Simulation summary

cubic CoSi2 (cobalt disilicide) (Fm-3m, cubic), cleavage along a (111) plane doped with Ga at Si sites, fluorite-type structure, 2.05 Ga per nm² or 1 per 4 primitive cells of the plane, neutral cell, cut between atomic planes 1.53 Å apart, with Si outermost on both sides by DFT (r2SCAN) -> normal traction T_n at rigid opening δ = 0.25 Å 25.5 GPa, normal traction T_n at rigid opening δ = 0.45 Å 28.8 GPa, normal traction T_n at rigid opening δ = 0.65 Å 26.0 GPa, normal traction T_n at rigid opening δ = 0.9 Å 20.6 GPa, normal traction T_n at rigid opening δ = 1.4 Å 8.81 GPa, normal traction T_n at rigid opening δ = 2.2 Å 2.50 GPa
cubic Cu (copper) (Fm-3m, cubic), cleavage along a (111) plane doped with S at Cu sites, 18.09 S per nm² or 1 per primitive cell of the plane, neutral cell, cut between atomic planes 2.06 Å apart by DFT (r2SCAN) -> normal traction T_n at rigid opening δ = 2.2 Å 1.33 GPa
monoclinic Ga2O3 (gallium(III) oxide) (C2/m, monoclinic), (100) cleavage with H occupying interstitial sites on the fracture plane, β-gallia-type structure, axes b < c < a, β = 104°, 11.29 H per nm² or 2 per primitive cell of the plane, neutral cell, cut between atomic planes 1.83 Å apart, with O outermost on both sides by DFT (r2SCAN) (remark: the guests' form in the crystal is probably only metastable) -> normal traction T_n at rigid opening δ = 2.2 Å 1.04 GPa